Simulation summary

| Compound | Case | Functional | Remark | Result |
|---|---|---|---|---|
| Ge-O bond-breaking step in the wet etch of GeF3-OSi(OH)3 (cluster model of Ge silicate) by aqueous H2O2 (O-O bond retained) | 3 extra explicit H2O, [etchant] = 1 M, associative pathway | PBE0-D3(BJ)/SMD//B3LYP-D4 | this method missed its lab check | relative Gibbs energy of TS4 (Ge-O bond breaking, 25 °C, separated reactants set to zero) 8.7 kJ/mol; Gibbs energy ΔG of the post-reactive complex relative to the reactants at infinite separation (25 °C) -4.7 kJ/mol |
| breaking of the Al-P bond in a cluster model of AlP, AlCl2(H2O)-PH2, on reaction with H3PO4 in the aqueous phase | 3 additional explicit waters, etchant concentration 1 mol/L, via initial coordination of the entering group to the metal | r2SCAN-D4/SMD//B3LYP-D4 | this method missed its lab check; no saddle was found, so a constrained structure stands in for it; in ωB97M-V/SMD it lies below a neighboring minimum, so is no barrier from that side; includes the metal's uptake of water; the metal may hold too few waters | relative Gibbs energy of TS4 (Al-P bond breaking, 25 °C, separated reactants set to zero) -100.4 kJ/mol |
| aqueous-phase reaction SiF3-Si(SiH3)(GeH3)2 + F⁻ (Si–Si cleavage, SiGe cluster model) | 3 extra explicit H2O, [etchant] = 1 M, associative pathway | ωB97M-V/C-PCM//B3LYP-D4 | this method missed its lab check; in ωB97M-V/SMD it lies below a neighboring minimum, so is no barrier from that side | ΔG_TS4 relative to the sum of the isolated reactants (H transfer, T = 25 °C) -8.4 kJ/mol |
| Si–Si bond scission by aqueous OH⁻ in SiF3-Si(GeH3)3 (SiGe cluster model) | 3 extra explicit H2O, [etchant] = 1 M, associative pathway | r2SCAN-D4/SMD//B3LYP-D4 | this method missed its lab check | ΔG_TS4 relative to the sum of the isolated reactants (H transfer, T = 25 °C) -49.9 kJ/mol; Gibbs energy ΔG of the post-reactive complex relative to the reactants at infinite separation (25 °C) -158.1 kJ/mol |
| neutral Si–N hydrolysis of SiF3-NHSiF3 (Si3N4 cluster model) in water | +3 explicit H2O, pure H2O, associative | ωB97M-V/C-PCM//B3LYP-D4 | this method missed its lab check | relative Gibbs energy of TS4 (Si-N bond breaking, 25 °C, separated reactants set to zero) -2.3 kJ/mol; Gibbs energy ΔG of the post-reactive complex relative to the reactants at infinite separation (25 °C) -13.8 kJ/mol |
| Si–N scission in SiCN by F⁻(aq) with NH4⁺(aq) (cluster model: Si(CH3)(NH2)2-NHSiH3) | 3 more waters included explicitly, 1 mol dm⁻³ etchant with its components already associated, proceeds associatively | LC-ωPBE-D3(BJ)/SMD//B3LYP-D4 | this method missed its lab check | relative Gibbs energy of TS4 (Si-N bond breaking, 25 °C, separated reactants set to zero) 39.0 kJ/mol; Gibbs energy ΔG of the post-reactive complex relative to the reactants at infinite separation (25 °C) -27.2 kJ/mol |
| Si–N bond cleavage by aqueous H2PO4⁻ in the silicon nitride cluster model Si(NH2)2F-N(SiH3)2 | 3 extra explicit H2O, [etchant] = 1 M, associative pathway | r2SCAN-D4/SMD//B3LYP-D4 | this method missed its lab check; in ωB97M-V/SMD it lies below a neighboring minimum, so is no barrier from that side | ΔG_TS4 relative to the sum of the isolated reactants (H transfer, T = 25 °C) -39.4 kJ/mol |
| the aqueous cleavage of the Si-N bond of SiF3-NHCH3 (a cluster model of SiCN) by HF2⁻ | 3 further explicit waters, etchant at 1 mol/L, associative path | r2SCAN-D4/SMD//B3LYP-D4 | this method missed its lab check | relative Gibbs energy of TS4 (Si-N bond breaking, 25 °C, separated reactants set to zero) -58.8 kJ/mol; Gibbs energy ΔG of the post-reactive complex relative to the reactants at infinite separation (25 °C) -116.8 kJ/mol |
| breaking of the Zr-O bond in a cluster model of ZrO2, Zr(OH)3-OZr(OH)3, on reaction with HF in the aqueous phase | 6 additional explicit waters, etchant concentration 1 mol/L, via initial coordination of the entering group to the metal | ωB97M-V/SMD//B3LYP-D4 | this method missed its lab check; the vibrations don't confirm a saddle; includes the metal's uptake of water; the metal may hold too few waters; forms with a further bridge, which can be much lower, were left out | relative Gibbs energy of TS4 (Zr-O bond breaking, 25 °C, separated reactants set to zero) -93.7 kJ/mol |
| the aqueous cleavage of the Si-N bond of SiF3-N(SiH3)2 (a cluster model of silicon nitride) by HF | 4 further explicit waters, etchant at 1 mol/L, associative path | r2SCAN-D4/SMD//B3LYP-D4 | this method missed its lab check | relative Gibbs energy of TS4 (Si-N bond breaking, 25 °C, separated reactants set to zero) -22.9 kJ/mol; Gibbs energy ΔG of the post-reactive complex relative to the reactants at infinite separation (25 °C) -29.8 kJ/mol |
| Si–O bond cleavage in SiF3-OSi(OH)3 (a cluster model of SiO2) by F⁻ in aqueous solution | 2 extra explicit H2O, [etchant] = 1 M, associative pathway | ωB97M-V/C-PCM//B3LYP-D4 | this method missed its lab check; in ωB97M-V/SMD it lies below a neighboring minimum, so is no barrier from that side | relative Gibbs energy of TS4 (Si-O bond breaking, 25 °C, separated reactants set to zero) -27.6 kJ/mol |
| aqueous reaction Si(NHSiH3)(NH2)2-NH2 + HF + H3PO4 (Si–N cleavage, silicon nitride cluster model) | 3 more waters included explicitly, 1 mol dm⁻³ etchant with its components already associated, proceeds associatively | PBE0-D3(BJ)/SMD//B3LYP-D4 | this method missed its lab check | ΔG(TS4) vs. separated reactants (Si-O breaks, H transfer, 25 °C) -26.1 kJ/mol; ΔG(INT4) vs. separated reactants (adduct, 25 °C) -93.5 kJ/mol; Gibbs free energy at 25 °C of the fifth transition structure (breaking Si–N bond) referenced to the infinitely separated reactants -52.7 kJ/mol; Gibbs energy ΔG of the post-reactive complex relative to the reactants at infinite separation (25 °C) -130.3 kJ/mol |
| aqueous Cd–S oxidation reaction between Br2 and the Cd(OH)(H2O)2–SH molecular cluster model of CdS | stepwise oxidation mechanism, 3 additional explicit waters, etchant concentration 1 mol/L | LC-ωPBE-D3(BJ)/SMD//B3LYP-D4 | this method missed its lab check; includes the metal's uptake of water; the metal may hold too few waters | Gibbs energy of the fourth transition state relative to the separated reactants (Cd-O forms and Cd-S breaks, 25 °C) -126.8 kJ/mol; Gibbs energy ΔG of the post-reactive complex relative to the reactants at infinite separation (25 °C) -165.4 kJ/mol |
| Ge–N bond cleavage in GeF3-NH2 (a cluster model of an oxidized germanium nitride surface) by HF in aqueous solution | 3 extra explicit H2O, [etchant] = 1 M, associative pathway | ωB97M-V/C-PCM//B3LYP-D4 | this method missed its lab check | free energy of the fourth TS referenced to the isolated reactants, Ge-N breaking, 3 H transferred, T = 25 °C -5.8 kJ/mol; Gibbs energy ΔG of the post-reactive complex relative to the reactants at infinite separation (25 °C) -96.2 kJ/mol |
| the aqueous cleavage of the Si-Si bond of SiH2F-SiH3 (a cluster model of silicon) by NH2O⁻ | 3 further explicit waters, etchant at 1 mol/L, associative path | LC-ωPBE-D3(BJ)/SMD//B3LYP-D4 | this method missed its lab check | ΔG_TS4 relative to the sum of the isolated reactants (H transfer, T = 25 °C) 0.9 kJ/mol; Gibbs energy ΔG of the post-reactive complex relative to the reactants at infinite separation (25 °C) -134.5 kJ/mol |
| Si–Si scission by NH2O⁻(aq) at SiHF-Si in a Si(100) cluster model (edge site, H-terminated Si10 cage) | 3 extra explicit H2O, [etchant] = 1 M, associative pathway | LC-ωPBE-D3(BJ)/SMD//B3LYP-D4 | this method missed its lab check | ΔG_TS4 relative to the sum of the isolated reactants (H transfer, T = 25 °C) 7.1 kJ/mol; Gibbs energy ΔG of the post-reactive complex relative to the reactants at infinite separation (25 °C) -102.6 kJ/mol |